Simulation summary

Calculations on FrRb4Au5 [P4/mmm, no. 123] with DFT (r2SCAN) yield an in-plane (ab) electron effective mass of 0.24 m_e and a conduction-band effective mass along c of 0.31 m_e.
With DFT (r2SCAN), we obtain for Y4Sc2C3S3 [C2/c, no. 15] a conduction-band effective mass along a of 0.23 m_e, a m_e* along b of 0.25 m_e and an electron effective mass perpendicular to the ab plane of 0.72 m_e.
Calculations on BaYFe4O7 [C2, no. 5] with r²SCAN+U yield an electron mass 13° off the c-axis of 22 m_e and an effective mass of electrons at an angle of 13° to the normal of the (100) plane of 32 m_e.
With r²SCAN+rVV10, we obtain for SrYCuTeS2 [Cmcm, no. 63] a conduction-band effective mass along a of 0.36 m_e, a conduction-band effective mass along c of 1.1 m_e and a m_e* along b of 2.2 m_e.
Calculations on Na2CaMnBr6 [R3, no. 146] with r²SCAN+U+rVV10 yield an in-plane (ab) electron effective mass of 22 m_e.
Calculations on C6H4AgN5 [P-1] with r²SCAN+rVV10 yield a m_e* (14° from c*) of 3.5 m_e, a m_e* at 7° from b of 6.4 m_e and an effective mass of electrons at an angle of 22° to the normal of the (100) plane of 18 m_e.
Calculations on oxygen [P4_2/mnm, no. 136] with r²SCAN+rVV10 yield an in-plane (ab) electron effective mass of 3.0 m_e and a conduction-band effective mass along c of 33 m_e.
Calculations on Rb3La2SmTe6 [C2/m, no. 12] with r²SCAN+rVV10 yield a m_e* along b of 0.51 m_e, a conduction-band effective mass along a of 0.52 m_e and an electron effective mass perpendicular to the ab plane of 0.70 m_e.